{"formula": "hydroxylated α-Al2O3(0001), with 15.3 bridging OH per nm²", "case": "reaction Ru(dmbd)(CO)3 → Ru(dmbd)(CO)2* + CO (neutral ligand's displacement; dmbd = 2,3-dimethylbutadiene), 1.37 nm² cell", "xc": "r2SCAN+rVV10", "ZPE correction to the activation barrier, relative to the adsorbed state [eV]": -0.06, "zero-point vibrational contribution to the energy of the activated complex, relative to the separated reactants [eV]": -0.06, "change in zero-point energy on adsorption, before reaction [eV]": 0.00, "ZPE correction to the reaction energy, separated reactants → separated products [eV]": -0.09}